Task: estimate the r2SCAN+D3(BJ) result for cubic CsHgCl3 (space group Pm-3m) (remark: doubtful: the gap is so narrow that the bands may be crossed or inverted).
Answer: calculated direct band gap 1.175 eV

Q: What does PBE+D3 give for Ga2 In2 P3 Sb1 (space group Cmm2, orthorhombic) (+5.4% shear strain between [100] and [010])?
A: The strain energy is 5.196 meV atom⁻¹ and the shear stress σ_s is 1.206 GPa.

Task: estimate the vdW-DF result for rock salt LiCl.
Answer: ΔE (vs. I4/mmm phase) -65.29 meV atom⁻¹

Q: What does r2SCAN+SOC give for GaGe (space group I-4m2)?
A: The calculated band-gap energy is 0.00 eV.